DFT results

crystal, theory, remark, result
amorphous Si70Ti21Al9 oxide, r2SCAN+rVV10, a learned potential made the glass; this method failed its lab check; its conductivities tend to be low, vibrational thermal conductivity at 100 K in the Allen–Feldman model 0.449 W m-1 K-1; vibrational thermal conductivity at 150 K in the Allen–Feldman model 0.618 W m-1 K-1; vibrational thermal conductivity at 200 K in the Allen–Feldman model 0.733 W m-1 K-1; vibrational thermal conductivity at 250 K in the Allen–Feldman model 0.817 W m-1 K-1; vibrational thermal conductivity at 400 K in the Allen–Feldman model 0.966 W m-1 K-1; vibrational thermal conductivity at 500 K in the Allen–Feldman model 1.02 W m-1 K-1
amorphous Si70Al22Zr8 oxynitride with 44% N, r2SCAN+rVV10, a learned potential made the glass; this method failed its lab check; its conductivities tend to be low, vibrational thermal conductivity at 100 K in the Allen–Feldman model 0.462 W m-1 K-1; vibrational thermal conductivity at 150 K in the Allen–Feldman model 0.702 W m-1 K-1; vibrational thermal conductivity at 200 K in the Allen–Feldman model 0.883 W m-1 K-1; vibrational thermal conductivity at 250 K in the Allen–Feldman model 1.02 W m-1 K-1; vibrational thermal conductivity at 400 K in the Allen–Feldman model 1.26 W m-1 K-1; vibrational thermal conductivity at 500 K in the Allen–Feldman model 1.34 W m-1 K-1
amorphous Si67La20Zr13 oxynitride with 35% N, r2SCAN+rVV10, a learned potential made the glass; this method failed its lab check; its conductivities tend to be low, vibrational thermal conductivity at 100 K in the Allen–Feldman model 0.362 W m-1 K-1; vibrational thermal conductivity at 150 K in the Allen–Feldman model 0.512 W m-1 K-1; vibrational thermal conductivity at 200 K in the Allen–Feldman model 0.623 W m-1 K-1; vibrational thermal conductivity at 250 K in the Allen–Feldman model 0.704 W m-1 K-1; vibrational thermal conductivity at 400 K in the Allen–Feldman model 0.849 W m-1 K-1; vibrational thermal conductivity at 500 K in the Allen–Feldman model 0.900 W m-1 K-1
"amorphous germanium-silicon-tellurium-selenium (44 at.% Ge, 21 at.% Si, 23 at.% Te and 12 at.% Se)", r2SCAN+rVV10, a learned potential made the glass; this method failed its lab check; its conductivities tend to be low, vibrational thermal conductivity at 100 K in the Allen–Feldman model 0.172 W m-1 K-1; vibrational thermal conductivity at 150 K in the Allen–Feldman model 0.186 W m-1 K-1; vibrational thermal conductivity at 200 K in the Allen–Feldman model 0.192 W m-1 K-1; vibrational thermal conductivity at 250 K in the Allen–Feldman model 0.195 W m-1 K-1; vibrational thermal conductivity at 400 K in the Allen–Feldman model 0.198 W m-1 K-1; vibrational thermal conductivity at 500 K in the Allen–Feldman model 0.199 W m-1 K-1
amorphous Al50Hf29Sc21 oxide, r2SCAN+rVV10, a learned potential made the glass; this method failed its lab check; its conductivities tend to be low, vibrational thermal conductivity at 600 K in the Allen–Feldman model 1.25 W m-1 K-1
a-(Hf0.64Ti0.36)O2, r2SCAN+rVV10, a learned potential made the glass; this method failed its lab check; its conductivities tend to be low, vibrational thermal conductivity at 100 K in the Allen–Feldman model 0.386 W m-1 K-1; vibrational thermal conductivity at 150 K in the Allen–Feldman model 0.557 W m-1 K-1; vibrational thermal conductivity at 200 K in the Allen–Feldman model 0.693 W m-1 K-1; vibrational thermal conductivity at 250 K in the Allen–Feldman model 0.794 W m-1 K-1; vibrational thermal conductivity at 400 K in the Allen–Feldman model 0.961 W m-1 K-1; vibrational thermal conductivity at 500 K in the Allen–Feldman model 1.01 W m-1 K-1
a-Ba17.6Te21.6O60.8, r2SCAN+rVV10, a learned potential made the glass; this method failed its lab check; its conductivities tend to be low, vibrational thermal conductivity at 100 K in the Allen–Feldman model 0.269 W m-1 K-1; vibrational thermal conductivity at 150 K in the Allen–Feldman model 0.311 W m-1 K-1; vibrational thermal conductivity at 200 K in the Allen–Feldman model 0.337 W m-1 K-1; vibrational thermal conductivity at 250 K in the Allen–Feldman model 0.356 W m-1 K-1; vibrational thermal conductivity at 400 K in the Allen–Feldman model 0.387 W m-1 K-1; vibrational thermal conductivity at 500 K in the Allen–Feldman model 0.396 W m-1 K-1
a-Ta20.1Ge9.9O70, r2SCAN+rVV10, a learned potential made the glass; this method failed its lab check; its conductivities tend to be low, vibrational thermal conductivity at 100 K in the Allen–Feldman model 0.341 W m-1 K-1; vibrational thermal conductivity at 150 K in the Allen–Feldman model 0.448 W m-1 K-1; vibrational thermal conductivity at 200 K in the Allen–Feldman model 0.523 W m-1 K-1; vibrational thermal conductivity at 250 K in the Allen–Feldman model 0.578 W m-1 K-1; vibrational thermal conductivity at 400 K in the Allen–Feldman model 0.675 W m-1 K-1; vibrational thermal conductivity at 500 K in the Allen–Feldman model 0.708 W m-1 K-1
a-Si27.2Ca16O29.5N27.3, r2SCAN+rVV10, a learned potential made the glass; this method failed its lab check; its conductivities tend to be low, vibrational thermal conductivity at 100 K in the Allen–Feldman model 0.447 W m-1 K-1; vibrational thermal conductivity at 150 K in the Allen–Feldman model 0.637 W m-1 K-1; vibrational thermal conductivity at 200 K in the Allen–Feldman model 0.767 W m-1 K-1; vibrational thermal conductivity at 250 K in the Allen–Feldman model 0.859 W m-1 K-1; vibrational thermal conductivity at 400 K in the Allen–Feldman model 1.01 W m-1 K-1; vibrational thermal conductivity at 500 K in the Allen–Feldman model 1.07 W m-1 K-1
a-Si38.6Mg3.8O10.4N47.2, r2SCAN+rVV10, a learned potential made the glass; this method failed its lab check; its conductivities tend to be low, vibrational thermal conductivity at 100 K in the Allen–Feldman model 0.488 W m-1 K-1; vibrational thermal conductivity at 150 K in the Allen–Feldman model 0.788 W m-1 K-1; vibrational thermal conductivity at 200 K in the Allen–Feldman model 1.02 W m-1 K-1; vibrational thermal conductivity at 250 K in the Allen–Feldman model 1.19 W m-1 K-1; vibrational thermal conductivity at 400 K in the Allen–Feldman model 1.50 W m-1 K-1; vibrational thermal conductivity at 500 K in the Allen–Feldman model 1.60 W m-1 K-1
a-(Ti0.72Si0.28)O2, r2SCAN+rVV10, a learned potential made the glass; this method failed its lab check; its conductivities tend to be low, vibrational thermal conductivity at 100 K in the Allen–Feldman model 0.477 W m-1 K-1; vibrational thermal conductivity at 150 K in the Allen–Feldman model 0.686 W m-1 K-1; vibrational thermal conductivity at 200 K in the Allen–Feldman model 0.839 W m-1 K-1; vibrational thermal conductivity at 250 K in the Allen–Feldman model 0.951 W m-1 K-1; vibrational thermal conductivity at 400 K in the Allen–Feldman model 1.14 W m-1 K-1; vibrational thermal conductivity at 500 K in the Allen–Feldman model 1.21 W m-1 K-1
"amorphous indium-silicon-tellurium (20 at.% In, 29 at.% Si and 51 at.% Te)", r2SCAN+rVV10, a learned potential made the glass; this method failed its lab check; its conductivities tend to be low, vibrational thermal conductivity at 600 K in the Allen–Feldman model 0.130 W m-1 K-1
amorphous In44Ga28Zn28 oxide, r2SCAN+rVV10, a learned potential made the glass; this method failed its lab check; its conductivities tend to be low, vibrational thermal conductivity at 100 K in the Allen–Feldman model 0.456 W m-1 K-1; vibrational thermal conductivity at 150 K in the Allen–Feldman model 0.594 W m-1 K-1; vibrational thermal conductivity at 200 K in the Allen–Feldman model 0.686 W m-1 K-1; vibrational thermal conductivity at 250 K in the Allen–Feldman model 0.749 W m-1 K-1; vibrational thermal conductivity at 400 K in the Allen–Feldman model 0.845 W m-1 K-1; vibrational thermal conductivity at 500 K in the Allen–Feldman model 0.873 W m-1 K-1
a-Si39O26.8N34.1, r2SCAN+rVV10, a learned potential made the glass; this method failed its lab check; its conductivities tend to be low, vibrational thermal conductivity at 600 K in the Allen–Feldman model 1.56 W m-1 K-1
a-Si20.4Al10.5Zr4.2O64.9, r2SCAN+rVV10, a learned potential made the glass; this method failed its lab check; its conductivities tend to be low, vibrational thermal conductivity at 100 K in the Allen–Feldman model 0.400 W m-1 K-1; vibrational thermal conductivity at 150 K in the Allen–Feldman model 0.556 W m-1 K-1; vibrational thermal conductivity at 200 K in the Allen–Feldman model 0.667 W m-1 K-1; vibrational thermal conductivity at 250 K in the Allen–Feldman model 0.747 W m-1 K-1; vibrational thermal conductivity at 400 K in the Allen–Feldman model 0.892 W m-1 K-1; vibrational thermal conductivity at 500 K in the Allen–Feldman model 0.944 W m-1 K-1
amorphous antimony-selenium (39 at.% Sb and 61 at.% Se), r2SCAN+rVV10, a learned potential made the glass; this method failed its lab check; its conductivities tend to be low, vibrational thermal conductivity at 100 K in the Allen–Feldman model 0.159 W m-1 K-1; vibrational thermal conductivity at 150 K in the Allen–Feldman model 0.170 W m-1 K-1; vibrational thermal conductivity at 200 K in the Allen–Feldman model 0.175 W m-1 K-1; vibrational thermal conductivity at 250 K in the Allen–Feldman model 0.178 W m-1 K-1; vibrational thermal conductivity at 400 K in the Allen–Feldman model 0.180 W m-1 K-1; vibrational thermal conductivity at 500 K in the Allen–Feldman model 0.181 W m-1 K-1